Simulation summary

InGaZnO4 in the amorphous phase, O atom (bonded to 1 In and 2 Ga; 3.99 Å from the defect) at interstitial H (charge -1; as H on metal; nearest metals Zn at 1.6 Å, In at 2.1 Å, Zn at 2.8 Å, In at 3.0 Å and Ga at 3.3 Å) by LAK on r2SCAN geometries (remark: such values missed their lab check; a learned potential made the glass; usually not the lowest form at this charge) → electric quadrupole coupling constant C_Q of the O-17 nucleus 4.69 MHz